| compound | symmetry | method | DOS within ~0.2 eV of EF [states/eV per atom] |
|---|---|---|---|
| Cr3MnAl2 | P4mm | DFT-PBEsol | 0.696 |